NaLiZnTe2 (P3m1, no. 156), (11-20) face, slab thickness = 6.6 Å by DFT-LDA => CBM depth below vacuum 3.55 eV
TiMnO4 (P2/c, no. 13), (001) face, slab thickness = 4.9 Å by DFT-LDA (remark: not the ground state) => CBM depth below vacuum 6.18 eV
Ge3Si2C (P3m1, no. 156), (11-20) face, slab thickness = 9.3 Å by HSE => CBM depth below vacuum 4.49 eV
ordered Cs0.4Li0.6At (C2/m, no. 12), (010) face, slab thickness = 4.8 Å by GGA-PBEsol => CBM depth below vacuum 2.33 eV
CuPdBiSe3 (P212121), (010) surface, 11.9 Å film by r²SCAN => CBM depth below vacuum 4.92 eV
KLiCrO4 (I-4, no. 82), (100) face, slab thickness = 13.8 Å by HSE => CBM depth below vacuum 3.18 eV
Ca2CdSbBi (Cmc21, no. 36), (100) face, slab thickness = 9.3 Å by N12 => CBM depth below vacuum 3.24 eV
GaBAs2 (P3m1, no. 156), (11-20) face, slab thickness = 11.0 Å by PBEsol+D3(BJ) => CBM depth below vacuum 4.14 eV
Cu2ZnSiSSe3 (Cm, no. 8), (010) face, slab thickness = 11.5 Å by DFT-LDA => CBM depth below vacuum 4.41 eV
Ga2Al3AsSb4 (Cm), (010) surface, 4.3 Å film by rMS-RPBEl => CBM depth below vacuum 3.53 eV
AuGaTe3 (P-1, no. 2), (010) face, slab thickness = 19.2 Å by BLYP => CBM depth below vacuum 4.22 eV
CdO, (110) film, about 11 Å thick, with Zn for the outermost Cd by r²SCAN => CBM depth below vacuum 5.13 eV
SrTeF6 (C2/m, no. 12), (100) face, slab thickness = 4.5 Å by GGA-PBEsol => CBM depth below vacuum 2.85 eV
TeSe2 (R-3m, no. 166), 2D sheet, 2L by PBEsol+D3(BJ) => CBM depth below vacuum 5.32 eV
CaV2O6 (calcium metavanadate) (C2/c, no. 15), (001) face, slab thickness = 8.3 Å by HISS => CBM depth below vacuum 3.62 eV
SrGaAlSe4 (P4/nbm, no. 125), (101) face, slab thickness = 9.6 Å by PBEsol+D3 => CBM depth below vacuum 3.54 eV
BaThSb2 (R-3m, no. 166), (11-20) face, slab thickness = 9.2 Å by r²SCAN => CBM depth below vacuum 3.01 eV
ScGeTaO6 (P42nm, no. 102), (100) face, slab thickness = 9.3 Å by DFT-LDA => CBM depth below vacuum 5.66 eV
AsP5, neutral P_As in a sheet, supercell of 30 atoms by BEEF-vdW (remark: doubtful) => CBM depth below vacuum 4.39 eV
BaMgS2 (Pnma, no. 62), (001) face, slab thickness = 20.7 Å by GGA-PBEsol => CBM depth below vacuum 3.65 eV
K2HgCl4 (C2/m), (010) surface, 8.3 Å film by HSE => CBM depth below vacuum 2.88 eV
CsScS2 (P63/mmc, no. 194), (11-20) face, slab thickness = 7.7 Å by r²SCAN => CBM depth below vacuum 1.86 eV
Cs2PdI2Cl4 (I4/mmm), (100) surface, 4.0 Å film by HSE => CBM depth below vacuum 4.66 eV
beta-potassium tetrahydroborate, (001) face, slab thickness = 6.5 Å by GGA-PBEsol => CBM depth below vacuum 0.84 eV